Q: What does DFT-r2SCAN give for interstitial F in amorphous InGaZnO4 (cooled at 3 K/ps) (charge -1, as a fluoride ion, with F bonded to Zn at 2.06 Å, Zn at 2.08 Å) (remark: a learned potential made the glass)?
A: The highest harmonic vibrational frequency of the defect atoms (host fixed) is 311 cm-1 and the AIM charge q(F) of that atom is -0.81 e.